First-principles data

As2La2O2TiZn (P-4m2, no. 115); DFT-r2SCAN; closest La–O contact distance 2.38 Å; closest Ti–As contact distance 2.57 Å; closest Zn–As contact distance 2.57 Å
Ga2VZr (Pnma, no. 62); DFT-r2SCAN; minimum Ga–Ga interatomic distance 2.55 Å; closest V–Ga contact distance 2.62 Å; closest Zr–Ga contact distance 2.77 Å
MgRuY2 (P4/mmm, no. 123); DFT-r2SCAN; closest Y–Ru contact distance 2.93 Å; minimum Mg–Mg interatomic distance 3.44 Å
ScIrSi (P-62m); DFT-r2SCAN; closest Ir–Si contact distance 2.50 Å; closest Sc–Si contact distance 2.73 Å
HPRa (R3m, no. 160); r2SCAN+rVV10; closest P–H contact distance 1.44 Å; closest Ra–H contact distance 2.94 Å
Ba3Pt2Sr (C2/m, no. 12); r2SCAN+rVV10; closest Sr–Pt contact distance 3.04 Å; closest Ba–Pt contact distance 3.06 Å
HoLa2Te6Tl3 (C2/m, no. 12); r2SCAN+rVV10; closest Ho–Te contact distance 3.08 Å; closest La–Te contact distance 3.21 Å; closest Tl–Te contact distance 3.42 Å
AsCa2MnO6 (P2_1/m, no. 11); r2SCAN+U; closest As–O contact distance 1.79 Å; closest Mn–O contact distance 1.89 Å; closest Ca–O contact distance 2.32 Å